Computed values

## monoclinic LaSr₂O₃ (C2/m, no. 12)
r2SCAN results
cell volume per atom: 17.1 Å³/atom

## monoclinic Nb₃Sr₄SbO₁₄ (Cm, no. 8)
r2SCAN results
cell volume per atom: 14.0 Å³/atom

## monoclinic SnHgAg₂S₃Te (Cm, no. 8)
LDA results
cell volume per atom: 25.1 Å³/atom

## hexagonal Ni₃Co (P6̄m2, no. 187)
PBEsol results
cell volume per atom: 10.4 Å³/atom